Computed values

The (100) surface plane of tetragonal Ag5Cu3 (I4mm, no. 107) (5.9 Å thick film) was studied in GGA-PBEsol, where its workfunction equals 4.5 eV.

Within r²SCAN, the Yb(Sc) defect in cubic AlAuLiSc (F-43m, no. 216) (substituted fraction x = 1/8) is found to have a cell parameter a of 6.432 Å, a mean dopant-site bond length (CN = 8) of 2.804 Å and a change in cell volume per atom of 1.457 %.

Within GGA-PBEsol, the (001) surface plane of cubic PPdSr (P2_13, no. 198) (12.7 Å thick film) is found to have a surface energy σ of 1.1 J/m².

The neutral Al(Sb) defect in monoclinic Al6As3P2Sb (Pm, no. 6) (cell size N_atoms = 72) was studied in HLE17, where its calculated widest gap in the density of states around EF equals 0.566 eV and its calculated E_gap (HOMO-LUMO) equals 0.566 eV.

The neutral V(Ga) defect (site 1 of 3) in trigonal BGa3N3P (P3m1, no. 156) (cell size N_atoms = 32) was studied in LDA (remark: doubtful: the moment doesn't fit the electron count, so bands are partly filled on this k-mesh), where its total spin moment per cell equals 2 Bohr magnetons and its maximum local spin moment equals 0.441 Bohr magnetons.

Within r2SCAN+rVV10, a sheet of triclinic F12MnTa2 (P-1, no. 2) (1-layer) is found to have an ionization potential of 7.4 eV.

Within GGA-PBEsol, HfTa2Si2 (P4/mbm) is found to have a ΔHf of -0.7 eV/atom.

Within LDA, rhombohedral AsCa2I (R-3m, no. 166) is found to have a calculated widest gap in the density of states around EF of 1.445 eV and a calculated E_gap (HOMO-LUMO) of 1.445 eV.

Within GGA-PBEsol, the (100) surface plane of tetragonal GeMnSr (P4/nmm, no. 129) (9.9 Å thick film) is found to have a magnetization M of 0.8 Bohr magnetons per atom.

Within GGA-PBEsol, orthorhombic BrCsI2K2 (Cmmm, no. 65) is found to have a volume of 46 Å³/atom.

Within SevenNet-l3i5 (machine-learned potential), the (10-10) surface plane of hexagonal Al3CoNb2 (P6_3/mmc, no. 194) (4.4 Å thick film) is found to have a surface energy σ of 1.8 J/m².

orthorhombic AlIr7 (Immm, no. 71) was studied in GGA-PBEsol, where its electronic DOS in a window of about ±0.4 eV centered on the Fermi energy equals 0.818 states/eV per atom.